First-principles data

titanium, (10-10) slab, about 13 Å thick, with tantalum in place of the outermost titanium
functional: GGA-PBEsol
density of states within about 0.2 eV of the Fermi level: 1.347 states/eV per atom

Co1 Mo1 Ti1 [Ima2]
functional: LDA
density of states within about 0.2 eV of the Fermi level: 1.042 states/eV per atom

tungsten mononitride, (11-20) slab, about 7 Å thick, with tantalum in place of the outermost tungsten
functional: vdW-DF-cx
density of states within about 0.2 eV of the Fermi level: 0.492 states/eV per atom

half-Heusler NiMnSb [F-43m], (110) face, 8.2-Å-thick slab
functional: r²SCAN
density of states within about 0.2 eV of the Fermi level: 0.365 states/eV per atom
spin polarisation near the Fermi level: 54.46 %
largest spin moment on one atom: 4.039 μB

Fe1 Ni1, (101) slab, thickness ≈ 8 Å
functional: GGA-PBE
density of states within about 0.2 eV of the Fermi level: 0.928 states/eV per atom
spin polarisation near the Fermi level: -63.88 %
largest spin moment on one atom: 2.826 μB

aluminum, (0001) slab, about 12 Å thick, with cobalt in place of the outermost aluminum
functional: revPBE
remark: doubtful
density of states within about 0.2 eV of the Fermi level: 0.682 states/eV per atom

As1 Cl1 Cu1 Sc1 [R3m], freestanding sheet, number of layers: 1
functional: r²SCAN
density of states within about 0.2 eV of the Fermi level: 0.472 states/eV per atom
spin polarisation near the Fermi level: 44.92 %
largest spin moment on one atom: 0.284 μB

rock-salt ScSb [Fm-3m], (001) surface, 5.9 Å film
functional: GGA-PBEsol
remark: doubtful
density of states within about 0.2 eV of the Fermi level: 0.155 states/eV per atom

Cu2 N2 Sr1 [P2/m], (110) face, 5.0-Å-thick slab
functional: GGA-PBEsol
density of states within about 0.2 eV of the Fermi level: 0.765 states/eV per atom

Ge1 Te1 Th1 [I4/mmm]
functional: r2SCAN+SOC
remark: doubtful
density of states within about 0.2 eV of the Fermi level: 0.143 states/eV per atom

ordered Ta0.5Nb0.5C [P-6m2]
functional: revPBE
density of states within about 0.2 eV of the Fermi level: 0.430 states/eV per atom
mean Fermi velocity: 6.202 10⁵ m/s

L12 ZrIr3
functional: GGA-PBEsol
density of states within about 0.2 eV of the Fermi level: 0.711 states/eV per atom
mean Fermi velocity: 5.003 10⁵ m/s

ordered TaAs0.5P0.5 [Imm2]
functional: GGA-PBE
density of states within about 0.2 eV of the Fermi level: 0.140 states/eV per atom
shear modulus (Hill average): 106.5 GPa
Young's modulus (Hill average): 269.4 GPa

Al9 Nb2 Ta1 [Immm], (001) face, 11.5-Å-thick slab
functional: WC
density of states within about 0.2 eV of the Fermi level: 0.425 states/eV per atom

Hf2CH [R-3m], (10-10) face, 3.8-Å-thick slab
functional: GGA-PBEsol
density of states within about 0.2 eV of the Fermi level: 0.878 states/eV per atom

Hf1 Zn1 Zr1 [I4mm], (110) face, 6.8-Å-thick slab
functional: GGA-PBE
density of states within about 0.2 eV of the Fermi level: 0.997 states/eV per atom

B20 nickel monosilicide [P2_13], (001) face, 6.8-Å-thick slab
functional: GGA-PBEsol
density of states within about 0.2 eV of the Fermi level: 0.387 states/eV per atom

Pd1 S4 Se2 Ta2 [Cm]
functional: r2SCAN+rVV10
density of states within about 0.2 eV of the Fermi level: 0.143 states/eV per atom

face-centered cubic ruthenium, (111) face, 10.9-Å-thick slab
functional: RPBE
density of states within about 0.2 eV of the Fermi level: 1.246 states/eV per atom

HgSbTe2 [P-6m2], (11-20) surface, 10.3 Å film
functional: GGA-PBEsol
remark: doubtful
density of states within about 0.2 eV of the Fermi level: 0.329 states/eV per atom

Ba2N [R-3m]
functional: optB86b-vdW
density of states within about 0.2 eV of the Fermi level: 0.645 states/eV per atom
mean Fermi velocity: 2.770 10⁵ m/s

ordered Zr0.5Ti0.5Si [P2_1/m]
functional: LDA
density of states within about 0.2 eV of the Fermi level: 0.295 states/eV per atom

Mo [Im-3m], (001) surface, 9.5 Å film
functional: GGA-PBEsol
density of states within about 0.2 eV of the Fermi level: 0.984 states/eV per atom

ordered CoP0.5As0.5 [Pmn2_1]
functional: GGA-PBEsol
density of states within about 0.2 eV of the Fermi level: 0.534 states/eV per atom

Mo1 Re1 S4 [Pmma], freestanding sheet, 2 monolayers
functional: LDA
density of states within about 0.2 eV of the Fermi level: 0.455 states/eV per atom

C1 N1 Zr4 [Cmmm], (010) face, 3.8-Å-thick slab
functional: GGA-PBE
density of states within about 0.2 eV of the Fermi level: 0.948 states/eV per atom

C1 O2 V2 [I-4m2], freestanding sheet, number of layers: 1
functional: PBE+D3(BJ)
density of states within about 0.2 eV of the Fermi level: 0.763 states/eV per atom
spin polarisation near the Fermi level: 47.89 %
largest spin moment on one atom: 0.431 μB

ordered W0.5Mo0.5Si2 [P4/mmm], (110) face, 6.8-Å-thick slab
functional: GGA-PBE
density of states within about 0.2 eV of the Fermi level: 0.618 states/eV per atom

MoSi2-type Au2Al [I4/mmm], (001) surface, 13.1 Å film
functional: GGA-PBEsol
density of states within about 0.2 eV of the Fermi level: 0.265 states/eV per atom

C49 TiSi2 [Cmcm], (001) surface, 5.3 Å film
functional: r²SCAN
density of states within about 0.2 eV of the Fermi level: 0.453 states/eV per atom

Ru1 Zr1, (110) slab, about 11 Å thick, with platinum in place of the outermost ruthenium
functional: PBE+SOC
density of states within about 0.2 eV of the Fermi level: 0.444 states/eV per atom

CsCl-type LiPd [Pm-3m], (110) face, 4.2-Å-thick slab
functional: revPBE
density of states within about 0.2 eV of the Fermi level: 0.427 states/eV per atom